1. orthorhombic NbNBr (Pmn2_1), +0.5% uniaxial strain along [100]: rev-vdW-DF2 density of states within about 0.2 eV of the Fermi level 0.473 states/eV per atom, energy relative to the unstrained cell 0.263 meV/atom, uniaxial stress, positive in tension 0.690 GPa
2. monoclinic Pb2ZrRuO6 (C2/m): MS2 density of states within about 0.2 eV of the Fermi level 0.271 states/eV per atom, spin polarisation near the Fermi level -99.91 %, largest spin moment on one atom 1.390 μB
3. monoclinic CoPdNi2Ge4 (Pm): DFT-PBEsol density of states within about 0.2 eV of the Fermi level 0.332 states/eV per atom
4. rhombohedral Ta3V3GaGe (R3): DFT (LDA) density of states within about 0.2 eV of the Fermi level 1.512 states/eV per atom
5. hexagonal ZrNi (P-6m2), at 7.5 GPa: DFT-PBEsol density of states within about 0.2 eV of the Fermi level 0.586 states/eV per atom, enthalpy relative to the P4/nmm structure 203.3 meV/atom
6. fluorite-type Al2Cu (Fm-3m): WC density of states within about 0.2 eV of the Fermi level 0.283 states/eV per atom, mean Fermi velocity 11.36 10⁵ m/s
7. monoclinic SnCd3Se2Te2 (C2/m): DFT-r2SCAN (remark: doubtful) density of states within about 0.2 eV of the Fermi level 0.097 states/eV per atom
8. HfTiN2 (P-6m2), +0.75% shear strain between [11-20] and [1-100]: DFT-PBEsol density of states within about 0.2 eV of the Fermi level 0.273 states/eV per atom, energy relative to the unstrained cell 0.347 meV/atom, shear stress 1.442 GPa
9. Zr2Ti3N5 (R-3m), +1% biaxial strain in the (0001) plane: DFT-r2SCAN density of states within about 0.2 eV of the Fermi level 0.397 states/eV per atom
10. tetragonal MgCu3O4 (P4mm), on the lattice of MgSn3O4: revTPSS density of states within about 0.2 eV of the Fermi level 0.312 states/eV per atom
11. monoclinic GaAl5 (C2/m): optB88-vdW density of states within about 0.2 eV of the Fermi level 0.397 states/eV per atom
12. MnP-type nickel monosilicide (Pnma), +1.2% biaxial strain in the (001) plane: DFT (LDA) density of states within about 0.2 eV of the Fermi level 0.245 states/eV per atom, energy relative to the unstrained cell 3.184 meV/atom, mean in-plane stress, positive in tension 3.623 GPa
13. tetragonal TiTaRu2 (P4/mmm): r2SCAN+SOC density of states within about 0.2 eV of the Fermi level 0.700 states/eV per atom, mean Fermi velocity 3.494 10⁵ m/s
14. AuSbTe2 (R3m), -3% biaxial strain in the (11-20) plane: DFT-PBE density of states within about 0.2 eV of the Fermi level 0.576 states/eV per atom, mean in-plane stress, positive in tension -2.572 GPa
15. PdCoO2 delafossite, -1.5% uniaxial strain along [11-20], other dimensions held: DFT-PBEsol (remark: doubtful) density of states within about 0.2 eV of the Fermi level 0.168 states/eV per atom
16. B2 ScRu (Pm-3m): PW91 density of states within about 0.2 eV of the Fermi level 0.941 states/eV per atom, mean Fermi velocity 5.065 10⁵ m/s